{"compound": "C₂H₅ on the (111) surface of molybdenum", "method": "rev-vdW-DF2", "shortest bond from adsorbate C to surface Mo [Å]": 2.24, "longest C-H bond length within the adsorbate [Å]": 1.13, "C-C bond length within the adsorbate [Å]": 1.53}
{"compound": "CHNH2 adsorbed on Mo/N-terminated β-Mo2N(001)", "method": "rev-vdW-DF2", "shortest bond from adsorbate C to surface Mo [Å]": 2.11, "shortest bond from adsorbate N to surface Mo [Å]": 2.26, "C-H bond length within the adsorbate [Å]": 1.11, "C-N bond length within the adsorbate [Å]": 1.49, "N-H bond length within the adsorbate [Å]": 1.03}